Computed values

According to HSE, ordered Ta0.8Nb0.2C(001) [I4/m, #87] (8.9 Å thin film) (remark: doubtful: it includes the strain energy of another functional's geometry) has a surface energy of 1.7 J/m². At the vdW-DF2 level, V2CrMn(110) [Fm-3m, #225] (6.1 Å thin film) (remark: doubtful: it includes the strain energy of another functional's geometry) shows a surface energy of 2.6 J/m².